DFT results

fcc Ir (Fm-3m), Na substituting for Ir, 1 in 27 | r²SCAN | lattice parameter along the a axis 3.848 angstrom | ⟨d⟩ from the doped site to its 12 NNs 2.729 angstrom | volume change per atom 0.262 %
wurtz-stannite Cu₂HgSiS₄, Nb_Si, 1/4 substitution | evGW0@r2SCAN | calculated width of the largest electronic gap close to EF 0.603 eV
CrCoPt₂ (P4/mmm) | GGA-PBEsol (remark: doubtful) | magnetization M 0.28 μ_B/atom
Cr₂InTe₄ (I4₁/amd), Sn_Cr, 1/8 substitution | r²SCAN | DOS near EF (about ±0.4 eV) 0.333 states/eV per atom | spin polarisation of the electronic states near the Fermi level 66.38 % | total spin magnetic moment of the cell 23.35 μB | maximum site-projected spin moment 3.637 μB
Cu2HfSe2Te (P-1), P substituting for Se (next to 3 Cu and 1 Hf), 1 in 8 | HSE06 | calculated width of the largest electronic gap close to EF 0.620 eV | calculated HOMO-LUMO gap 0.000 eV
WTi₃O₈ (C2) | r2SCAN+D3(BJ)-ATM | DOS near EF (about ±0.4 eV) 0.417 states/eV per atom | spin polarisation of the electronic states near the Fermi level 64.75 % | maximum site-projected spin moment 0.362 μB
CaLa4Au5 (P4/mmm), (110) surface, 10.4 Å film | optB88-vdW | vacuum work function 2.35 eV
InGeTe₃ (P3̄1m) | rVV10 | volume 33.0 Å3/atom
Au₂SiO₃ (Cc) | GGA-PBEsol (remark: doubtful) | harmonic mean of the directional hole effective masses 1.454 m_0
scandium monotelluride (ScTe) (P4/nmm) | GGA-PBEsol | formation energy per atom -1.19 eV per atom
Ca₄SnP (P4/mmm), Ca_Sn⁰, simulation box of 24 atoms | r²SCAN | mean radial shift ⟨Δr⟩ of the defect's first neighbours (negative if inward) 0.220 angstrom | maximum host-atom displacement 0.224 angstrom
copper aluminate (CuAl₂O₄) (Fd3̄m), Re_Al, 1/8 substitution | GGA-PBEsol (remark: doubtful) | ΔE_sub 3.96 eV
La2CoPdC (P4/mmm), neutral Pd-on-Co antisite, 30-atom cell, from the pure elements | GGA-PBEsol | E_form -0.10 eV
Co3CuS8 (R-3) | GGA-PBEsol | DOS near EF (about ±0.4 eV) 0.569 states/eV per atom
ordered W₀.₅Mo₀.₅STe (P2₁/m), I_S (next to 3 W), 1/8 substitution | rVV10 | ΔE_sub 0.71 eV
RbNbCl₆ (112̄0) (R3̄m), film 9.6 angstroms in thickness | r2SCAN+rVV10 | VBM depth below vacuum 7.65 eV